First-principles data

PBE0 run on monoclinic K2Cr3Hf4Si3O24 (C2) finished: formation energy = -2.58 eV/atom